Formula, Space group, System, Functional, "Near-Fermi-level density of states (DOS, window half-width ≈ 0.2 eV) [states/eV per atom]", Strain energy per atom [meV per atom], avg. in-plane stress (+ = tension) [GPa]
Ni4GeSi3, R3, (0001)-plane biaxial strain: -2%, DFT (PBE), 0.406, 7.605, -4.994